DFT results

According to PBEsol at r2SCAN's lattice, substitutional La on the Zr site paired with substitutional Si on the Zr site in monoclinic ZrO₂ (P2₁/c) (defect charge -1, C1 point symmetry) has a mean separation of the defect's silicon atom from 4 neighbouring oxygen atoms of 1.669 angstrom.

According to PBEsol at r2SCAN's lattice, substitutional Si on the La site paired with substitutional Si on the La site in hexagonal La₂O₃ (q = 0, point group C1, approximately Cs) has a ⟨d(Si–O)⟩ (4 neighbors, defect Si with the smaller minimum Si–O distance) of 1.668 angstrom and a ⟨d(Si–O)⟩ (2 neighbors, defect Si with the larger minimum Si–O distance) of 1.738 angstrom.